First-principles data

According to r2SCAN+rVV10, a hexagonal La10Si8O3(10-10)/grossite CaAl4O7(100) stack has a shortest distance across of 1.78 Å and an interface dipole of 0.407 eV.